formula	space group	case	functional	remark	substitution energy E$_{sub}$ [eV]
TaMoS$_4$	P$\bar{6}$m2	Sb incorporated on the S sublattice (next to 3 Ta), on 1 of 16 sublattice sites	SevenNet-0 (machine-learned potential)	doubtful: it includes the strain energy of another functional's geometry	1.41
3C-SiC	F-43m	Ga substituting for Si, 1 in 16	r2SCAN	doubtful: it includes the strain energy of another functional's geometry	2.63
W2Mo2Te5SSe2	Cm	P substituting for Te (site 4 of 5), 1 in 10	SevenNet-l3i5 (machine-learned potential)	doubtful: it includes the strain energy of another functional's geometry	-0.30
SnSi$_3$	R3	Ga incorporated on the Sn sublattice (site 3 of 3), on 1 of 6 sublattice sites	r2SCAN+rVV10	doubtful: it includes the strain energy of another functional's geometry	0.05
rock-salt AgCl	Fm$\bar{3}$m	Mn incorporated on the Ag sublattice, on 1 of 16 sublattice sites	r2SCAN	doubtful: it includes the strain energy of another functional's geometry	-0.41
InGa$_5$P$_2$As$_4$	P3m1	Zn incorporated on the Ga sublattice (site 5 of 5), on 1 of 15 sublattice sites	PET-OMat-S (machine-learned potential)	-	0.42
InSb	-	Cd incorporated on the In sublattice, on 1 of 16 sublattice sites	r2SCAN	-	0.49
SiGe	P-6m2	Sb substituting for Ge, under +0.8% of biaxial strain in the (0001) plane, 1 in 18	LDA	doubtful: it includes the strain energy of another functional's geometry	0.78
Pb3SnS4	P4/mmm	In substituting for Sn, 1 in 4	r2SCAN	-	0.00
Ta2SiGe	Imm2	Bi substituting for Si, 1 in 8	PBE	-	2.60
Li$_2$O	Fm$\bar{3}$m	Na incorporated on the Li sublattice, on 1 of 16 sublattice sites	PBE	-	1.65
Ca$_4$Ag$_2$PbBi	R$\bar{3}$m	Zn incorporated on the Ag sublattice, on 1 of 8 sublattice sites	PET-MAD-S 1.6 (machine-learned potential)	-	0.22
TaNb2N3	Amm2	W substituting for Ta, 1 in 5	PBEsol	-	1.54
HfSiC$_2$	P3m1	P incorporated on the C sublattice (next to 1 Hf and 3 Si), on 1 of 18 sublattice sites	PBE	doubtful: it includes the strain energy of another functional's geometry	-0.89
Ta$_3$NbC$_4$	Cmmm	Pb incorporated on the Ta sublattice (site 2 of 2), on 1 of 12 sublattice sites	optB88-vdW	doubtful: it includes the strain energy of another functional's geometry	8.16
MoTe$_4$Br	P$\bar{1}$	Sb incorporated on the Te sublattice (site 1 of 4), on 1 of 16 sublattice sites	r2SCAN+D3(BJ)	-	0.86
delta-TiH2	Fm-3m	F substituting for H, 1 in 16	PBEsol	-	-1.90
ThAu$_2$Al$_2$	Cmme	Cu incorporated on the Au sublattice (5-fold site), on 1 of 12 sublattice sites	PBEsol	-	0.93
NbWS2Se2	P-6m2	Sb substituting for S, 1 in 8	PET-MAD-S 1.6 (machine-learned potential)	doubtful: it includes the strain energy of another functional's geometry	2.50
Co$_9$S$_8$	I4/mmm	O incorporated on the S sublattice (5-fold site), on 1 of 16 sublattice sites	PBEsol	-	0.96
GaAlB$_2$N$_4$	P3m1	O incorporated on the N sublattice (next to 1 B), on 1 of 16 sublattice sites	r2SCAN	doubtful: it includes the strain energy of another functional's geometry	-0.70
HgZnS2	P3m1	Ga substituting for Hg (site 3 of 3), 1 in 9	PET-OMat-S+D3(BJ) (machine-learned potential)	-	-1.38
Hf$_2$CN	P$\bar{3}$m1	Bi incorporated on the Hf sublattice, on 1 of 18 sublattice sites	PBE	doubtful: it includes the strain energy of another functional's geometry	7.75
Ga4SeS3	P3m1	I substituting for Se, 1 in 4	MACE-MPA-0+D3(BJ) (machine-learned potential)	-	0.37